| Formula | Space group | Case | Theory | Remark | Result |
|---|---|---|---|---|---|
| isolated slab with 5 metal-atom layers built from bulk ferroelectric Pca21 Hf0.5Zr0.5O2 in the (111) orientation | - | P ∥ c, alternating Hf/Zr planes, 3 H2O(ads)/45 Å² on each face | r2SCAN+rVV10 | not checked against measurements; sensitive to the arrangement of H; the k-mesh can miss a band edge | ionization potential (IP) on the positive-polarization side 5.18 eV; ionisation potential at the negatively polarised face 6.98 eV; EA (positive polar face) 1.54 eV; electron affinity χ of the negatively poled surface 3.34 eV; computed band gap (counting any surface states) 3.6 eV |
| W (110), bare | - | reaction Ru(tmm)(CO)3 → C7H5O3Ru* + H* (by C-H scission; Ru(tmm)(CO)3 = tricarbonyl(trimethylenemethane)ruthenium) at a full inhibitor layer of acetylacetone (enol) (bound by Hacac → C5H7O2* + ½ H2; 2.7 per nm²), less one molecule per cell,, 1.48 nm² supercell | r2SCAN+rVV10 | not checked against measurements | E_TS − E(separated reactants) -4.48 eV; barrier height measured from the adsorbed state 0.34 eV; increase in TS energy caused by the inhibitor, relative to the uninhibited surface, each at its best site 1.30 eV; reaction energy before product desorption, relative to the separated reactants -5.11 eV |
| Σ5 (310)[001] symmetric tilt CSL boundary in L1₂ Al3Sc with Al substituted by W | - | 1 solute atom per 1.06 nm² | r2SCAN | not checked against measurements | solute binding energy at the most stable site relative to a substitutional site in bulk Al3Sc, negative if bound -1.50 eV |
| an adlayer of CO on Si-terminated NbSi2(10-12) | - | 1.53 nm² cell | rev-vdW-DF2 | the surface itself rearranges; at best metastable in rev-vdW-DF2; a forced packing, past saturation | Φ(θ = 13.7 nm⁻²) 6.08 eV; adsorbate Bader charge, averaged over the adlayer, at 13.7 adsorbates/nm² -0.55 e |
| the gas-phase ion-pair formation e⁻ + C2H3Cl → CHCl⁺ + CH2⁻ + e⁻ | - | parent molecule: chloroethylene | ωB97M-V//ωB97X-D3(BJ) | not checked against measurements | thermochemical threshold at 0 K 15.51 eV |
| the aqueous half-reaction [Cu(C2H3O2)2(H2O)3] + e⁻ ⇌ [Cu(C2H3O2)2]⁻ + 3 H2O | - | ligand, in any protonation state: acetate | PBE0-D3(BJ)/SMD//B3LYP-D4 with no outer waters and a literature proton hydration energy | the same calculation in ωB97M-V/SMD missed its lab check; the method's mean absolute error on like measurements is 0.38 V | standard potential E° vs. SHE 0.21 V |
| molybdenum phosphide (MoP) | P-6m2 | WC structure, under uniaxial tensile stress along [10-10] | r2SCAN | - | lateral strain in the [-12-10] direction at 15% elongation -2.6 %; lateral strain in the [-12-10] direction at 17.5% elongation -2.8 %; lateral strain in the [-12-10] direction at 18.4% elongation -2.8 %; lateral strain in the [-12-10] direction at 20% elongation -2.8 %; lateral strain in the [-12-10] direction at 22.5% elongation -2.4 % |
| the second transition state in the aqueous cleavage of the Si-O bond of Si(NH2)(OH)2-OSiH3 (a cluster model of silicon oxynitride) by HF with H3O⁺ | - | 3 further explicit waters, etchant at 1 mol/L, its parts already together, associative path; at this point: Si-O breaks and H transfer | B3LYP-D4/C-PCM | - | interatomic distance r(Si-O) for the bond to the departing group 2.328 Å; absolute value of the imaginary frequency 122 1/cm |
| Mo(CO)6/(CH3)2NNH2 thermal ALD process for Mo on Mo(110) | - | doses: 10 Pa for 2 s then 100 Pa for 10 s, with 5 s purges | a mean-field microkinetic model on rev-vdW-DF2 (worse than guessing on published processes) | this model missed its lab check; the model has no sink for the precursor's carbon, so any that stays limits growth; saturation is unsure, as dense layers rebuild the surface; no growth of Mo, with solid MoC favoured; that may be false, as this functional puts deposition too far uphill; not yet steady | net Mo GPC at 100 °C 0.048 atoms/nm² |
| amorphous-phase Al2O3 | - | one H2 molecule, bottleneck in one glass cell, ring composition 4 Al + 4 O, center-to-nearest-atom distance 1.73 Å in the unperturbed host, shortest contact r(H···Al) = 1.83 Å | r2SCAN+rVV10 | not checked against measurements; a learned potential made the glass | permeation energy barrier ΔE_perm (top of the easiest pathway through the glass, with the free gas as zero) 2.27 eV; bottleneck energy of the easiest diffusion path through the glass, relative to the most stable site 2.19 eV; zero-point energy correction to the permeation barrier 0.26 eV |
| polar orthorhombic (Pca21) Hf0.25Zr0.75O2 with Gd on 12.5% of the cation sites and compensating vacancies on 3.12% of the O sites | - | stress-free, one quasi-random Zr21Hf7Gd4O62 cell | r2SCAN | not checked against measurements; the polar phase is strongly distorted; a more distorted form of the stress-free polar phase is lower | direction-averaged optical permittivity 4.82 |
| hydroxylated monoclinic HfO2(-111), with 2.3 terminal OH and 2.3 bridging OH per nm² | - | N atom (in C6H18HfN3O3; bonded to 2 C and Hf, and to Hf of the surface; one of 2 alike) of the adsorbed product of the step O-Hf(NMe2)3* + O3 → O-Hf(NMe2)2(NMeCH2-OOOH)* (earlier: Hf(NMe2)4 binds at O-H and loses NMe2 as HNMe2), coverage 0.76 per nm² | r2SCAN ΔSCF on r2SCAN+rVV10 geometries | its lab check passed, but had no case like this; the product may have lower forms | N 1s binding energy (referenced to the vacuum level of the adsorbate-free surface, calibrated to one measured line) 403.07 eV |
| bare Si(100), with buckled dimers (p(2×2)) | - | recoil ejection of Si from the surface, kick 25° from the outward normal at a random open azimuth to the Si atom, which has 3 Si-Si bonds to the surface and is outermost, 1.18 nm² cell at 0 K | r2SCAN | this method missed its lab check on differences between elements' cohesive energies | energy to remove a neutral Si atom to infinity without relaxation 6.34 eV |
| Si–F bond-breaking reaction in the aqueous acid hydrolysis of SiH3-F by H3O⁺ | - | explicit solvation by 3 further H2O, 1 mol dm⁻³ etchant, by an associative mechanism | ωB97M-V/C-PCM//B3LYP-D4 | this method missed its lab check; no saddle was found, so a constrained structure stands in for it; probably too high, as the hydronium must stay beside the bond | Gibbs free energy change at 25 °C from the separated reactants to transition state 1 (Si-O bond-forming step) 61.9 kJ/mol |
| SiO2 on Si0.5Ge0.5(001) with the in-plane lattice parameter of the Si0.5Ge0.5 fixed to that of Si | - | Si dangling bond (backed by two Si and one Ge, a model of the Pb1 centre) near the interface, 1.0 Å into the Si0.5Ge0.5 from interface 1, total charge +1, reaction: Si-H + H on an anion → bare Si + H2 | r2SCAN | one path at one site in one model; the reactants have a lower arrangement; the products have a lower arrangement; a lower spin state wasn't relaxed; only H's modes are counted; the same calculation in HSE06 missed its lab check | zero-point energy of the transition state minus that of the reactant state, with hydrogen -0.114 eV; zero-point vibrational energy (ZPVE) correction to the forward barrier height, deuterium case -0.081 eV; ΔZPE‡_rev (H) 0.001 eV; zero-point contribution to the barrier of the back reaction with deuterium 0.001 eV; zero-point energy correction to the reaction energy, with hydrogen -0.116 eV; reaction-energy shift from zero-point motion for ²H -0.082 eV |
| Σ73 (661)[1-10] symmetric tilt grain boundary in fcc Al | - | - | PBEsol | not checked against measurements | work of separation 1.89 J/m2 |